H₂* → 2 H* on Al-terminated Al₃Ta(110) with 17.2 Al atoms per nm² preadsorbed, surface cell area 1.4 nm² | r2SCAN+rVV10//rev-vdW-DF2 (remark: the same calculation in rev-vdW-DF2 missed its lab check on clean surfaces' barriers; a stray imaginary mode, so a lower structure may lie near) | ETS − EIS, with the adsorbed reactant as initial state 1.18 eV
reaction HfH(cyclo[CCHCHCHCH])CpCl* → Hf(cyclo[CCHCHCHCH])CpCl* + H* on Hf/N-terminated HfN(100) | RPBE//rev-vdW-DF2 | ETS − EIS, with the adsorbed reactant as initial state 0.69 eV
the reaction Ni(dmap)2* → Ni(dmap)* + dmap* on Ni/Si-terminated NiSi(111) precovered with 2.6 N(CH3)2 per nm², 1.54 nm² cell, dmap: 1-dimethylamino-2-propoxide | rev-vdW-DF2 (remark: this method missed its lab check on clean surfaces' barriers; the layer rearranges into a higher form than its reference, and a lower one may exist) | ETS − EIS, with the adsorbed reactant as initial state 0.20 eV
reaction Ni(EtCp)2* → Ni(cyclo[C(CHCH3)CHCHCHCH])(EtCp)* + H* on Al/Ni-terminated NiAl(110) precovered with 4.9 C2H5 per nm², surface cell area 1.64 nm² | rev-vdW-DF2 (remark: this method missed its lab check on clean surfaces' barriers) | ETS − EIS, with the adsorbed reactant as initial state 0.88 eV | ETS − E(gas-phase reactant) 0.04 eV | TS energy shift, covered minus clean surface, gas-referenced 0.21 eV
reaction cyclo[CH(SiCl₂)CHCHCHCH]* → cyclo[CH(SiCl)CHCHCHCH]* + Cl* on Si-terminated HfSi(210) (axes b < c < a) | rev-vdW-DF2 (remark: this method missed its lab check) | ETS − EIS, with the adsorbed reactant as initial state 0.05 eV
the reaction HCOOH* → CHOH* + O* on Mo(321) precovered with 5.4 I per nm², 1.11 nm² cell | r2SCAN+rVV10//rev-vdW-DF2 (remark: the same calculation in rev-vdW-DF2 missed its lab check on clean surfaces' barriers; the layer rearranges into a higher form than its reference, and a lower one may exist) | ETS − EIS, with the adsorbed reactant as initial state 0.28 eV | ETS − E(separately adsorbed products) 1.29 eV | TS energy shift, covered minus clean surface, gas-referenced 1.08 eV
elementary step *SiH₃Br → *SiH₂Br + *H on tetragonal-phase MoSi₂(110) with mixed Mo/Si termination | optB88-vdW//rev-vdW-DF2 (remark: the same calculation in rev-vdW-DF2 missed its lab check; it probably has a faster way to split; the saddle is mainly another motion than the bond's breaking; further bonds break past the saddle) | ETS − EIS, with the adsorbed reactant as initial state 0.54 eV | ETS − E(gas-phase reactant) -1.16 eV
reaction Ru(tmm)(CO)3* → Ru(tmm)(CO)2* + CO* on Ru(10-15) precovered with 8.9 NH per nm², 1.69 nm² cell, tmm: trimethylenemethane | optB88-vdW//rev-vdW-DF2 (remark: the same calculation in rev-vdW-DF2 missed its lab check on clean surfaces' barriers) | ETS − EIS, with the adsorbed reactant as initial state 0.19 eV | ETS − E(gas-phase reactant) -1.65 eV
the reaction Rh(CH2CHCH2)(CO)2* → Rh(CH2CHCH)(CO)2* + H* on Rh(211) precovered with 11.2 H per nm², 1.07 nm² cell | optB88-vdW//rev-vdW-DF2 (remark: the same calculation in rev-vdW-DF2 missed its lab check on clean surfaces' barriers; the layer rearranges into a higher form than its reference, and a lower one may exist) | ETS − EIS, with the adsorbed reactant as initial state 0.64 eV | ETS − E(gas-phase reactant) -2.48 eV
the reaction Co(iPr-amd)2* → Co(CH3CH(CH2)NC(CH3)NCH(CH3)CH3)(iPr-amd)* + H* on Co/Si-terminated CoSi(100) precovered with 20.5 Co per nm², 1.56 nm² cell, iPr-amd: N,N'-diisopropylacetamidinate | optB88-vdW//rev-vdW-DF2 (remark: the same calculation in rev-vdW-DF2 missed its lab check on clean surfaces' barriers) | ETS − EIS, with the adsorbed reactant as initial state 0.74 eV | ETS − E(gas-phase reactant) -4.33 eV
reaction Ir(C2H4)2(Cp)* → Ir(C2H4)(Cp)* + C2H4* on Ir(111) precovered with 7.4 O per nm², surface cell area 1.61 nm² | RPBE//rev-vdW-DF2 (remark: the barrier may be far too high, as the path may not begin at the reactant's lowest pose; DFT didn't follow the whole path; the reactant is unbound in this method, so this means little) | ETS − EIS, with the adsorbed reactant as initial state 1.56 eV
fragmentation of surface-bound Co(CO)₃(NO) into Co(CO)₂(NO) and CO adsorbates on Si-terminated CoSi₂(111) after preadsorption of 8.1 × 10¹⁴ H atoms/cm², surface cell area 1.12 nm² | optB88-vdW//rev-vdW-DF2 (remark: the same calculation in rev-vdW-DF2 missed its lab check on clean surfaces' barriers; the layer rearranges into a lower form than its reference; counts from the reactant's rearranged layer; the top may be too high, as its layer is in a higher form than the reactant's) | ETS − EIS, with the adsorbed reactant as initial state 0.75 eV
elementary step AlH(CH₃)₂* → AlH(CH₃)* + CH₃* on RuAl(110) with mixed Al/Ru termination | RPBE//rev-vdW-DF2 (remark: it probably has a faster way to split; the saddle is mainly another motion than the bond's breaking) | ETS − EIS, with the adsorbed reactant as initial state 0.07 eV | ETS − E(gas-phase reactant) -1.90 eV
reaction Cu(P(CH3)3)(Cp)* → Cu(P(CH3)3)* + (Cp)* on Al/Cu-terminated θ-CuAl2(101) | r2SCAN+rVV10//rev-vdW-DF2 (remark: the same calculation in rev-vdW-DF2 missed its lab check; a bond is so stretched that an adsorbate may be little more than its pieces; the saddle has no imaginary mode on a rigid slab) | ETS − EIS, with the adsorbed reactant as initial state 0.03 eV
AlBr₂I* → AlBrI* + Br* over the clean Al-terminated D023-ZrAl₃(110) surface | r2SCAN+rVV10//rev-vdW-DF2 (remark: the same calculation in rev-vdW-DF2 missed its lab check) | ETS − EIS, with the adsorbed reactant as initial state 0.04 eV | ETS − E(gas-phase reactant) -2.53 eV
CH₃C(C)NH₂* dissociation to CH₃C(C)NH* + H* at the (111) surface of platinum | optB88-vdW//rev-vdW-DF2 (remark: the same calculation in rev-vdW-DF2 missed its lab check) | ETS − EIS, with the adsorbed reactant as initial state 1.06 eV